First-principles data

According to DFT (r2SCAN), In1 La1 Te2 (#38) has an ε_elec from r2SCAN of 19.44. At the r²SCANh level, LiInW2O8 (P2) shows a computed minimum vertical gap between the valence and conduction bands of 4.52 eV, a mass per unit volume of 7.43 g cm⁻³ and a decomposition energy (negative if stable) of 6 meV per atom. Measurements on LiInW2O8 (C2/c) find a density of 7.42 g/cm³ (X-ray density, X-ray diffraction).